First-principles data

## Br-covered Cu(100) at a coverage of 3.9 Br atoms/nm², starting from the clean surface, reaction Br(g) → Br(surface), cell area 1.01 nm²
RPBE//r2SCAN+rVV10 results
remark: r2SCAN+rVV10 missed its lab check
ΔEr averaged over coverage from 0 to this value: -2.67 eV

## initially bare Mo(110), after adsorbing 14.3 Cl per nm², reaction HCl(g) → Cl(surface) + 1/2 H2(g), 0.84 nm² cell
RPBE//r2SCAN+rVV10 results
remark: r2SCAN+rVV10 missed its lab check; a rebuilt layer, which a real surface needn't reach
ΔEr averaged over coverage from 0 to this value: -0.70 eV

## initially bare monoclinic HfO2(-111), after replacing 6.9 O per nm² by S, reaction O(surface) + H2S(g) → S(surface) + H2O(g), 1.31 nm² cell
r2SCAN+rVV10 results
remark: not checked against measurements; a rebuilt layer, which a real surface needn't reach
ΔEr averaged over coverage from 0 to this value: 0.29 eV
interval-averaged reaction energy (coverage from 5.3/nm² to the current coverage): 0.83 eV

## pristine GaN(10-10) after adsorption of 3.0 HF/nm², reaction HF(g) → HF(surface, split or whole), cell area 0.99 nm²
r2SCAN+rVV10 results
remark: not checked against measurements
ΔEr averaged over coverage from 0 to this value: -2.90 eV
interval-averaged reaction energy (coverage from 2.0/nm² to the current coverage): -2.63 eV

## Si(100)-p(2×2) + 6.8 HCl/nm², adsorbed on the bare buckled-dimer surface, reaction HCl(g) → HCl(surface, split or whole), cell area 1.18 nm²
r2SCAN+rVV10 results
remark: this method missed its lab check on metals; a rebuilt layer, which a real surface needn't reach
ΔEr averaged over coverage from 0 to this value: -1.91 eV
interval-averaged reaction energy (coverage from 5.1/nm² to the current coverage): -0.77 eV

## initially bare amorphous InGaZnO4, after replacing 1.7 O per nm² by 2 F each, reaction O(surface) + 2 HF(g) → 2 F(surface) + H2O(g), 1.16 nm² cell
RPBE//r2SCAN+rVV10 results
remark: not checked against measurements; one patch of a glass that a learned potential made
ΔEr averaged over coverage from 0 to this value: -1.41 eV
interval-averaged reaction energy (coverage from 0.9/nm² to the current coverage): -1.65 eV

## hydroxylated anatase TiO2(001) (4.7 terminal OH nm⁻²) after exchange of 1.6 OH nm⁻² for F, reaction OH(surface) + 1/2 F2(g) → F(surface) + 1/2 O2(g) + 1/2 H2(g), cell area 1.28 nm²
RPBE//r2SCAN+rVV10 results
remark: not checked against measurements; a rebuilt layer, which a real surface needn't reach
ΔEr averaged over coverage from 0 to this value: -0.90 eV

## N-covered Al(111) at a coverage of 3.6 N atoms/nm², starting from the clean surface, reaction N(g) → N(surface), cell area 0.83 nm²
RPBE//r2SCAN+rVV10 results
remark: r2SCAN+rVV10 missed its lab check; a rebuilt layer, which a real surface needn't reach
ΔEr averaged over coverage from 0 to this value: -6.09 eV